DFT results

Ba3MgW2O9 in C2; r²SCAN+U; hole effective mass along b: 2.4 m_0; effective hole mass along a direction tilted 3° from the c axis: 3.3 m_0; effective mass of holes at 3° to the bc-plane normal: 5.3 m_0
C24H24MnN6O8S2 in P-1, triclinic; r²SCAN+rVV10; effective mass of holes at an angle of 13° to [101]: 0.77 m_0; effective mass of holes at 24° to the a-axis: 8.7 m_0; hole effective mass at 7° from the b axis: 16 m_0
Na3Li3CoBr8 in R-3m, rhombohedral; r²SCAN+U+rVV10; hole effective mass in the ab plane: 1.9 m_0; hole effective mass along [001]: 3.6 m_0
EuH2 in Pnma, orthorhombic; DFT (r2SCAN); hole effective mass along [001]: 20 m_0; a-axis hole mass mh,a: 35 m_0; hole effective mass along b: 36 m_0
Rb3La2NpSe6 in C2/m; r²SCAN+rVV10; a-axis hole mass mh,a: 2.9 m_0; hole effective mass along b: 3.0 m_0; hole effective mass perpendicular to the ab plane: 31 m_0
Tl3MoO3F3 in R3; DFT (r2SCAN); hole effective mass in the ab plane: 3.7 m_0; hole effective mass along [001]: 2.3 m_0
ordered Cs0.5Li0.5PbBr3 in R3, rhombohedral; r²SCAN+rVV10; hole effective mass in the ab plane: 0.76 m_0; hole effective mass along [001]: 0.56 m_0
RbTl2Sn2Cl7 in Imm2, orthorhombic; r²SCAN+rVV10; a-axis hole mass mh,a: 0.22 m_0; hole effective mass along [001]: 4.7 m_0
BaRuZnH6 in P312; DFT (r2SCAN); hole effective mass in the ab plane: 11 m_0; hole effective mass along [001]: 2.2 m_0
BeAl2S4 in I-42m, tetragonal; DFT (r2SCAN); hole effective mass in the ab plane: 2.1 m_0; hole effective mass along [001]: 2.5 m_0
Cs2Mn(SeO4)2·6H2O in P21/c; r²SCAN+U; effective mass of holes at 10° to the a-axis: 29 m_0
AgV(SO4)2 in C2/m, monoclinic; r²SCAN+U; effective mass of holes at 5° to the a-axis: 2.3 m_0; hole effective mass along b: 2.5 m_0; effective mass of holes at 5° to the ab-plane normal: 11 m_0
Zn2Cr2O7 in Cm, monoclinic; r²SCAN+U; effective mass of holes normal to the (100) plane: 1.6 m_0; hole effective mass along [001]: 2.4 m_0; hole effective mass along b: 7.0 m_0
Tl2(SH)Cl in P21/m; r²SCAN+rVV10; hole effective mass along b: 0.32 m_0; effective mass of holes at an angle of 8° to [101]: 0.53 m_0; effective mass of holes at an angle of 9° to [10−1]: 1.7 m_0
Ba2ScO3Br in P4/nmm, tetragonal; DFT (r2SCAN); hole effective mass in the ab plane: 1.7 m_0
C6H11Cd2Cl5N2O3 in P-1, triclinic; r²SCAN+rVV10; a-axis hole mass mh,a: 0.71 m_0
Fr2SrTa2O7 in I4/mmm, tetragonal; DFT (r2SCAN); hole effective mass in the ab plane: 2.1 m_0
KNa2NiO2 in I4/mmm; DFT (r2SCAN); hole effective mass in the ab plane: 11 m_0; hole effective mass along [001]: 6.8 m_0
Pt2AuS4 in P2/m, monoclinic; DFT (r2SCAN); effective hole mass along a direction tilted 15° from the c axis: 0.47 m_0; effective mass of holes at 15° to the bc-plane normal: 1.4 m_0; hole effective mass along b: 2.1 m_0
KInPu2Cl8 in P2/m, monoclinic; r²SCAN+rVV10; effective hole mass along a direction tilted 18° from the c axis: 1.4 m_0; effective mass of holes at 18° to the bc-plane normal: 6.7 m_0; hole effective mass along b: 17 m_0
TlAl3S5 in C2/m; DFT (r2SCAN); effective mass of holes at 6° to the bc-plane normal: 0.48 m_0; effective hole mass along a direction tilted 6° from the c axis: 1.9 m_0; hole effective mass along b: 2.3 m_0
HgNF in P21/c, monoclinic; r²SCAN+rVV10; hole effective mass along b: 0.46 m_0; effective hole mass along a direction tilted 14° from the c axis: 3.5 m_0; effective mass of holes at 14° to the bc-plane normal: 9.8 m_0
K3Lu(BO3)2 in Pnnm, orthorhombic; DFT (r2SCAN); hole effective mass along [001]: 1.7 m_0; hole effective mass along b: 1.8 m_0; a-axis hole mass mh,a: 12 m_0
Sn2SBrCl in P2/c, monoclinic; r²SCAN+rVV10; effective mass of holes normal to the (100) plane: 0.16 m_0; hole effective mass along b: 0.47 m_0; hole effective mass along [001]: 0.90 m_0